DFT results

Within PBE0-D3(BJ), gaseous HfCl3(NHiPr) is found to have an electric dipole moment of 3.20 D, a HOMO energy, E_HOMO of -7.65 eV, a calculated E_LUMO − E_HOMO of 6.17 eV, an E_ZPVE of 297.7 kJ mol⁻¹, a S°(298 K) of 473 J/(mol K) and a harmonic wavenumber of the strongest infrared band of 383 cm-1.